Calculated properties

## Ti3VC2N2 (#8)
PW91 results
ΔEf: -1.36 eV per atom

## IrPdNi2Si2Ge2 (#6)
LDA results
density of electronic states g(E) within roughly 0.2 eV on either side of the Fermi level: 0.302 states/eV per atom

## Mg2AlNbO6 (R3), R3 order with 54% unlike pairs
AM05 results
remark: doubtful: it includes the strain energy of another functional's geometry
total energy minus that of the R3 configuration in which 46% of pairs are unlike: 12.53 meV/atom

## Ga3InAs4 (P3m1)
PBEsol results
ρ: 5.391 g/cm3
average nearest-neighbor distance ⟨dNN⟩: 2.475 Å
cell length a: 4.062 Å
lattice parameter c: 13.44 Å
average As-site bond length (4 nearest neighbors): 2.500 Å